Sr2RhO4 (I4/mmm) | r2SCAN meta-GGA (remark: the magnetic order is undecided) | net spin moment 0.16 Bohr magnetons per atom
TbTi2N (Cmmm) | r2SCAN meta-GGA (remark: 4f moments left out) | net spin moment 0.00 Bohr magnetons per atom